Simulation summary

NbWMo (space group C2/m), under 8 GPa / r2SCAN / lattice parameter a: 9.509 Å / lattice parameter b: 4.480 Å / c-axis lattice parameter: 5.507 Å / density: 12.92 g/cm^3 / average nearest-neighbor distance ⟨d_NN⟩: 2.731 Å / shortest bond length from Mo to its first coordination sphere: 2.722 Å
ordered Zn0.2Hg0.8S0.2Te0.8 (space group Imm2) / PET-OMAD-S (machine-learned potential) (remark: without LO-TO splitting) / ω_max(Γ): 226 cm^-1
ordered Ba0.5Ca0.5Mg2P2 (space group Cmmm) / PET-OMAD-S (machine-learned potential) / average volume per atom: 22.2 Å³/atom
Y5SiSe4 (space group I4/m) / MACE-MPA-0 (machine-learned potential) / second-order elastic constant C44: 30.17 GPa / polycrystalline Poisson's ratio ν (Hill average): 0.247 / aggregate compressional wave velocity V_P: 4.870 km/s / transverse sound velocity v_t of the polycrystalline aggregate: 2.823 km/s / Debye temperature derived from elastic moduli: 322.0 K
Tl2Cu2ZrSe4 (space group C2/m), +1% biaxial strain in the (001) plane, other dimensions held / HSE06 / calculated E_g (direct): 1.012 eV
Ta3W2Mo (space group Cmmm) / PET-OMat-S (machine-learned potential) / average volume per atom: 17.0 Å³/atom
MgTaAu6 (space group P4/mmm), +1.2% biaxial strain in the (100) plane / HSE06 / calculated VBM–CBM gap: 0.00 eV
Y3N2 (space group R-3m) / r2SCAN / lattice parameter a: 3.488 Å / c-axis lattice parameter: 26.37 Å / density: 5.285 g/cm^3 / average nearest-neighbor distance ⟨d_NN⟩: 2.398 Å
Cs2InF5 (space group P4/mmm), (001)-plane biaxial strain: -0.75% / LDA / calculated VBM–CBM gap: 4.91 eV
TiSiO4 (space group I41/a), +1.5% uniaxial strain along [110] / GW (G0W0 from r²SCAN) / calculated VBM–CBM gap: 4.09 eV
Al4AsP3S8Se8 (space group C2) / PBEsol / calculated VBM–CBM gap: 1.21 eV
Sc4BiSe3 (space group P2/c) / MS-PBEl / electronic DOS in a window of about ±0.4 eV centered on the Fermi energy: 0.533 states/eV per atom
Ta3Mo5 (space group Imm2), +2% biaxial strain parallel to (100), zero out-of-plane strain / PET-OMat-S (machine-learned potential) / strain energy E_s: 21.05 meV per atom / mean in-plane stress σ_∥ (positive = tensile): 9.711 GPa
MgCeRu2P2 (space group P-3m1) / r2SCAN / average volume per atom: 16.4 Å³/atom
CaCoGe (space group P4/nmm), under 6 GPa / LAK / electronic DOS in a window of about ±0.2 eV centered on the Fermi energy: 0.490 states/eV per atom
Mg2CuGaSe4 (space group C2) / r2SCAN / average volume per atom: 24.0 Å³/atom
Nb3Mn5Co3Zn (space group P3m1), uniaxially strained by -0.75% along [0001] / PET-OMat-S (machine-learned potential) / average volume per atom: 12.8 Å³/atom
FeO2I (space group C2/m) / PBEsol / average volume per atom: 13.9 Å³/atom
Pt4PdNi5 (space group P4/mmm) / EAM (force field) / second-order elastic constant C44: 86.58 GPa / polycrystalline Poisson's ratio ν (Hill average): 0.372 / aggregate compressional wave velocity V_P: 4.227 km/s / transverse sound velocity v_t of the polycrystalline aggregate: 1.910 km/s / Debye temperature derived from elastic moduli: 274.9 K
Nb5W4 (space group P-3m1) / PET-OMat-S (machine-learned potential) / enthalpy of formation: -0.02 eV/atom
Cs2CAs2 (space group I4/mmm) / SCAN0 / calculated VBM–CBM gap: 2.77 eV
Zr2CoRuSi2 (space group C2/m) / HISS / Debye temperature derived from elastic moduli: 545.4 K
LaCr2Si2 (space group I4/mmm), uniaxially strained by +1.6% along [110] / PBEsol / electronic DOS in a window of about ±0.2 eV centered on the Fermi energy: 0.537 states/eV per atom / largest on-site spin moment: 2.275 μB / strain energy E_s: 2.213 meV per atom / longitudinal stress in uniaxial tension (+) or compression (−): 2.518 GPa
MnFe5Al4 (space group P4/mmm) / PET-OMat-S (machine-learned potential) / lowest zone-center optical phonon frequency (negative if imaginary): 103.0 cm^-1
Cu5Zn2Al (space group I4/mmm) / vdW-DF3-opt2 / electronic DOS in a window of about ±0.2 eV centered on the Fermi energy: 0.268 states/eV per atom
WCrPt2 (space group Cmmm) / PBEsol (remark: not the ground state; without LO-TO splitting) / ω_max(Γ): 218 cm^-1
Mn4Pd3Ni (space group I4/mmm), in the Mn4Co3Ni lattice / r2SCAN / electronic DOS in a window of about ±0.2 eV centered on the Fermi energy: 0.461 states/eV per atom / spin polarization around the Fermi energy: -52.51 % / largest on-site spin moment: 3.857 μB / element-resolved orbital moment for the most magnetic element: 0.010 μB
Co3GeSi (space group Cmcm) / AM05 / magnetic moment per atom: 0.25 μB per atom
Cs2TcF6 (space group P-3m1), +1.5% shear strain between [1-100] and [0001] / PBEsol / calculated VBM–CBM gap: 0.00 eV
BaMg2Si2O7 (space group C2/c), +2% [100] uniaxial strain, lateral dimensions fixed / PET-OMAD-S (machine-learned potential) / strain energy E_s: 1.357 meV per atom / longitudinal stress in uniaxial tension (+) or compression (−): 1.561 GPa
CuZr (space group Pm-3m), +1.5% uniaxial strain along [111] / AM05 / electronic DOS in a window of about ±0.2 eV centered on the Fermi energy: 1.372 states/eV per atom / mean carrier speed at the Fermi energy: 3.011 10⁵ m/s
Mn3CoNi4 (space group P4/mmm) / PBEsol / electronic DOS in a window of about ±0.2 eV centered on the Fermi energy: 1.364 states/eV per atom / spin polarization around the Fermi energy: 10.76 % / largest on-site spin moment: 1.742 μB / element-resolved orbital moment for the most magnetic element: 0.079 μB